Simulation summary

formula; space group; case; functional; remark; result
amorphous form of InGaZnO4; -; "O atom (bonded to 2 Ga and 1 Zn; 3.49 Å from the defect) at an O vacancy (charge 0; the missing O was bonded to 1 In, 1 Ga and 2 Zn; nearest metals In at 1.7 Å, Ga at 1.7 Å, Zn at 2.4 Å, Zn at 2.8 Å and In at 3.6 Å)"; LAK on r2SCAN geometries; "such values missed their lab check; a learned potential made the glass"; ¹⁷O quadrupole coupling C_Q (eQV_zz/h) -4.87 MHz
reaction Ni(iPr-amd)2(g) + 4 SiH3Cl(g) → NiSi2(s) + 2 CH3CH(CH3)NCCH2(g) + 2 SiCl2(g) + 2 CH3CN(g) + C2H2(g) + 10 H2(g); -; iPr-amd: N,N'-diisopropylacetamidinate; optB88-vdW//rev-vdW-DF2; this method missed its lab check, putting depositions too far uphill; "electronic contribution to the reaction energy 10.04 eV; reaction Gibbs energy at 200 °C with all gaseous species at partial pressures of 1 bar 0.35 eV; reaction Gibbs energy at 300 °C with all gaseous species at partial pressures of 1 bar -1.34 eV; reaction Gibbs energy at 400 °C with all gaseous species at partial pressures of 1 bar -3.05 eV"
gas-phase reaction Mo(O)H4 → Mo(O)H3 + H; -; -; PBE0-D3(BJ); -; "Mo-L bond length in the reactant (L = leaving ligand, bound through H) 1.710 Å; total WMBO to the leaving ligand 0.74; relaxed bond stiffness (inverse compliance) of the bond being cleaved 195 N/m; net charge on the dissociating ligand in the undissociated reactant from Bader analysis -0.35 e; unrelaxed electronic dissociation energy 297 kJ/mol"
bare Cu(111); -; ordered monolayer of the carboxylic acid C19H38O2 (R-COOH → RCOO* + ½ H2, R = octadecyl); optB88-vdW on rev-vdW-DF2 geometries; "not checked against measurements; a small difference, which magnifies errors"; "energy change per molecule added on taking the packing density from 3.64 to 4.55 per nm² (negative if energy is released) -3.1 eV; energy change per molecule added on taking the packing density from 4.55 to 5.21 per nm² (negative if energy is released) -3.0 eV"
LaF3 (bulk); P-3c1; etch reaction LaF3(s) + H2(g) → LaHF2(g) + HF(g); rev-vdW-DF2//r2SCAN+rVV10; only r2SCAN+rVV10 has a lab check's verdict; overall energy of reaction per atom etched 6.42 eV
gas-phase reaction BiCl2 → BiCl + Cl; -; -; ωB97M(2)//PBE0-D3(BJ); "not checked against measurements; spin-orbit coupling is treated only roughly"; BDE_298 256.5 kJ/mol
Sc; P6_3/mmc; coherent twin boundary on (10-11); PBEsol on r2SCAN geometries; not checked against measurements; fault energy per unit area 89.0 mJ/m²
Ta(NH2)Cl3_ads → Ta(HCl)(NH)Cl2_ads on TaN(10-11) (ε phase, N surface termination); -; -; harmonic transition-state theory on RPBE//rev-vdW-DF2; -; "log10 k_fwd (s⁻¹) at 200 °C -0.6; log10 k_fwd (s⁻¹) at 300 °C 1.9; log10 k_fwd (s⁻¹) at 400 °C 3.6; base-10 logarithm of the reverse reaction rate constant in s⁻¹ at 300 °C 7.4"
gas-phase reaction Ag(hfac)(SMe2) → Ag(hfac) + Me2S; -; hfac: hexafluoroacetylacetonato; ωB97M(2)//PBE0-D3(BJ); not checked against measurements; BDE_298 120.3 kJ/mol
bare AlN(10-10); -; band of the antisymmetric C-H stretch of CH3 bonded to Al and Si (one mode per cell) at the reacting site after the step SiMe3(NMe2) → SiMe3* + NMe2*, 0.9 nm² surface cell; rev-vdW-DF2; the product may have lower forms; bond length averaged over the stretching bonds 1.112 Å
Mo in place of one Ni atom 3.3 Å below the Ni/Si-terminated NiSi(010) surface; -; axes b < a < c; rev-vdW-DF2; this method missed its lab check on pure metals; "Mo_Ni defect formation energy (μ_Mo from solid Mo, μ_Ni from ferromagnetic bulk Ni) 1.55 eV; segregation energy E_seg with respect to the same type of site at a depth of 5.0 Å (negative if this site is favoured) -0.15 eV"
EtCpH adsorbed on Ir(211); -; EtCpH: 1-ethylcyclopentadiene; r2SCAN+rVV10//rev-vdW-DF2; the same calculation in rev-vdW-DF2 missed its lab check; "binding energy to the surface (negative if bound) -3.96 eV; ΔE_form (ref. CH4(g) and H2(g)) 4.06 eV"
gas-phase reaction CH3NHCHCH2 → CH2CHNH + CH3; -; -; optB88-vdW//PBE0-D3(BJ); -; reaction enthalpy Δ_rH at T = 298 K 287.4 kJ/mol
CH3C(O)CC(CH2)O/Mo(110) adsorption system; -; -; RPBE//rev-vdW-DF2; the same calculation in rev-vdW-DF2 missed its lab check; formation energy relative to CH4(g), H2O(g) and H2(g) 5.40 eV
cubic SrTiO3; Pm-3m; P on O's site, in the growth that favours it most, with chemical potentials relative to the elements of -0.27 eV for P and -4.2 eV for O; r2SCAN with HSE06 band edges; "an unsure finite-size correction; not checked against measurements"; ΔE_f(q = +5) with the Fermi energy at the VBM -9.18 eV
the reaction NH2* → NH* + H* on Ru(0001) precovered with 9.8 NH per nm²; -; 1.02 nm² cell; harmonic transition-state theory on r2SCAN+rVV10//rev-vdW-DF2; "the same calculation in rev-vdW-DF2 missed its lab check on clean surfaces' barriers; the layer rearranges into a higher form than its reference, and a lower one may exist; the barrier may be too high, as the path starts above the reactants' lowest state"; "log10 k_fwd (s⁻¹) at 200 °C 2.4; log10 k_fwd (s⁻¹) at 300 °C 4.3; log10 k_fwd (s⁻¹) at 400 °C 5.6"